| compound | symmetry | system | theory | remark | result |
|---|---|---|---|---|---|
| ordered inverse spinel zinc orthostannate | P4₁22, #91 | Sn-site Fe | r2SCAN | this charge state isn't settled | minimum Fe–O interatomic distance in charge state +1 1.83 Å; distance of the Fe atom from the lattice site, charge +1 0.02 Å; minimum Fe–O interatomic distance in charge state 0 1.85 Å; distance of the Fe atom from the lattice site, charge 0 0.01 Å; minimum Fe–O interatomic distance in charge state -1 1.95 Å; distance of the Fe atom from the lattice site, charge -1 0.07 Å |
| ferroelectric orthorhombic zirconia | - | Fe at an interstitial site | HSE06 | - | minimum Fe–O interatomic distance in charge state -2 2.09 Å |